crystal  space group  functional  net magnetization [μB per atom]
Rb2PdS6  Pccm  r²SCAN+rVV10  0.00
cubic NaCu₃Nb₄O₁₂  Im3̄  DFT (r2SCAN)  0.00
BaCaBe4N4  P4/nbm  r²SCAN+rVV10  0.00
cubic Cs₂NaBF₆  Fm3̄m  DFT (r2SCAN)  0.00
PbFCl-type yttrium oxide chloride  -  DFT (r2SCAN)  0.00
orthorhombic Hf₂Rh₃Si₂  Pbam  DFT (PBE)  0.00
monoclinic La₂Fe₂As₃  P2/c  DFT (r2SCAN)  0.00
NaPbNbTcO6  Cm  hybrid DFT (HSE06)  0.00